Computed values

B2 YZn in Pm-3m by GGA-PBE (remark: without LO-TO splitting) => highest optical phonon frequency at Γ 140 cm⁻¹
rhombohedral ScIn2AlO6 in R3, #146 by GGA-PBEsol => electron effective mass m* 0.33 m_e
cubic Laves phase LaAl2 in Fd-3m, #227, under 4.5 GPa pressure by PBEsol+D3(BJ)+SOC => density of states within about 0.2 eV of the Fermi energy 0.596 states/eV per atom
monoclinic Y2CrMnO6 in P21/c, #14 by PBE+U => largest atomic spin magnetic moment 3.870 μB
orthorhombic BaGeZr2O6 in Pmm2, #25 by SevenNet-0 (machine-learned potential) => lowest optical phonon frequency at Γ (imaginary shown as negative) -172.8 cm⁻¹
tetragonal ZnSn3O4 in I4mm, #107 by r2SCAN+D3(BJ) => average volume per atom 16.7 Å³/atom
CuAu-ordered In0.5Ga0.5Sb, (001) biaxial strain, ε = +0.5% by PBE+D3(BJ) => energy relative to the unstrained structure 0.290 meV per atom, mean biaxial stress (tension positive) 0.314 GPa
WZrTi2Si8 in Amm2 by r²SCAN => average volume per atom 14.7 Å³/atom
tetragonal Bi2Pd by r2SCAN+rVV10 => elastic tensor component C13 45.60 GPa, elastic tensor component C33 66.89 GPa, elastic tensor component C44 13.43 GPa, νH 0.375, polycrystalline longitudinal sound velocity 2.649 km s⁻¹, transverse acoustic velocity vT in polycrystalline form 1.184 km s⁻¹
trigonal Ag2LiCl2Br in P3m1, #156, (0001) biaxial strain, ε = -1.5% by PET-MAD-S 1.6+D3(BJ) (machine-learned potential) => energy relative to the unstrained structure 1.356 meV per atom, mean biaxial stress (tension positive) -0.743 GPa
cubic HfCo2 in Fd-3m, #227, under 12 GPa pressure by r²SCAN => lowest optical phonon frequency at Γ (imaginary shown as negative) 124.1 cm⁻¹
wurtzite GaN, +1.8% shear, axes [0001] and [11-20] by GFN1-xTB (tight binding) => energy relative to the unstrained structure 0.555 meV per atom, shear stress τ 0.760 GPa